Compound; Space group; Theory; Remark; Enthalpy of mixing ΔH_mix from the R-3m end members Sc2GeSe and Sc2SnSe [meV per atom]
Sc8SnGe3Se4; R-3m; LDA; doubtful: it includes the strain energy of another functional's geometry; 14.57